| Compound | Case | Functional | Remark | Result |
|---|---|---|---|---|
| single Mo adatom on the Co(0001) surface alloy with 25 at.% Sn in the outermost layer | - | r2SCAN+rVV10 | this method missed its lab check on metal adatoms; the adatom is metastable, as it's lower once it enters or rearranges the surface; the added element's arrangement is assumed | adatom adsorption energy, E<sub>ads</sub> = E(slab+atom) − E(slab) − E(atom) -3.517 eV |
| bare (100) face of TiN | Ti atom (bonded to 4 Cl, and to N of the surface) of intact adsorbed TiCl4, 0.86 nm⁻² coverage | PBEsol ΔSCF on r2SCAN+rVV10 geometries | not checked against measurements; less sure for a transition metal in a compound | ΔBE(Ti 2p3/2) vs. Ti bonded to 4 Cl in gas-phase TiCl<sub>4</sub>, after adding the work function Φ of the adsorbate-free surface -6.81 eV |